Within r²SCAN+rVV10, Pm-3m HoTl(110) on Fm-3m LiCl(100) (remark: this method failed a lab check: work of separation) is found to have a W_sep of 0.613 J/m².

Within DFT-r2SCAN, magnesium sulfide (space group F-43m) is found to have a magnetization M of 0.00 μ_B/atom.

Within DFT-r2SCAN, Ta₃CN₂ (space group P-62m) is found to have a magnetization M of 0.00 μ_B/atom.

Within r²SCAN+rVV10 with HSE06 band edges, cubic GaP (110) on an orthorhombic AlInN₂ (100) [wurtzite (11-20)] substrate is found to have a ΔEv (GaP relative to AlInN₂) of 0.641 eV and a ΔEc (GaP relative to AlInN₂) of 0.339 eV.

Within r²SCAN+rVV10 with HSE06 band edges, cubic ScF₃ (100) contacted by cubic BaNbO₃ (100) (remark: this method failed a lab check: a barrier's change between two metals on one substrate) is found to have a barrier height ΦBn of 0.936 eV and a barrier height ΦBp of 7.86 eV.

body-centered tetragonal In (101) on an antifluorite K₂S (111) substrate was studied in r²SCAN+rVV10, where its d_min (film–substrate) equals 2.83 Å and its interfacial dipole equals 2.79 eV.

fcc Al (111) on a cubic RbBr (100) substrate was studied in r²SCAN+rVV10 (remark: this method failed a lab check: work of separation), where its W_sep equals 0.266 J/m².

Within r²SCAN+rVV10, rock-salt NdSb (100) on a rock-salt CdO (100) substrate, lattice match 2 is found to have a d_min (film–substrate) of 2.37 Å and an interfacial dipole of 0.294 eV.

Within r²SCAN+rVV10, TiO₂ (110) (P4₂/mnm) on a tetragonal NiF₂ (110) substrate, lattice match 2 is found to have a W_sep of 1.91 J/m², a d_min (film–substrate) of 1.97 Å and an interfacial dipole of -0.718 eV.

Within r²SCAN+rVV10, AlB2-type YSi₂ (10-11) on a hexagonal AlN (10-10) substrate, lattice match 2 (remark: this method failed a lab check: work of separation) is found to have a W_sep of 1.64 J/m².

monoclinic InGa₃N₄ (010) [wurtzite (11-20)] on a hexagonal ZnO (11-20) substrate was studied in r²SCAN+rVV10 with HSE06 band edges, where its ΔEv (InGa₃N₄ relative to ZnO) equals 0.996 eV and its ΔEc (InGa₃N₄ relative to ZnO) equals 0.662 eV.

Within r²SCAN+rVV10, hexagonal C (0001) on a C49 ZrSi₂ (010) substrate, lattice match 4 is found to have a W_sep of 1.29 J/m², a d_min (film–substrate) of 2.47 Å and a CPD of 1.04 eV.

Y₂(O₂)₃ (space group R-3c) was studied in DFT-r2SCAN, where its mass density equals 4.94 g/cm^3, its decomposition energy ΔEd (compound minus competing phases) equals 180 meV/atom and its energy of cohesion equals 5.41 eV per atom.

Within DFT-r2SCAN, Sc₄Cu₂O (space group I4/mmm) is found to have an incompressibility of 97 GPa.

R-3c Al2O3(0001) on R-3m GeSb2Te4(0001) was studied in r²SCAN+rVV10 with HSE06 band edges, where its ΔEv (Al₂O₃ relative to GeSb₂Te₄) equals -2.97 eV and its ΔEc (Al₂O₃ relative to GeSb₂Te₄) equals 5.00 eV.

Within r²SCAN+rVV10, cubic BaS (100) on a cubic CdS (110) substrate is found to have a W_sep of 0.484 J/m², a d_min (film–substrate) of 2.62 Å and an interfacial dipole of -1.98 eV.